Calculated properties

Ru(0001), with a full layer of H in fcc hollows, surface Ru atom (bonded to 3 H and 9 Ru, and to C of the adsorbate; 0.4 Å above the adsorbate-free surface's top heavy atom) beside intact adsorbed CF2, coverage 0.99 per nm²
functional: PBEsol ΔSCF on r2SCAN+rVV10 geometries
remark: its lab check passed, but had no case like this; at best metastable, as a reacted form is lower; a bond of the surface opens
core-level Ru 3d5/2 binding energy (from the Fermi level, calibrated to one measured line): 280.03 eV
core-level Ru 3d5/2 binding-energy shift (relative to the substrate's own line): 0.04 eV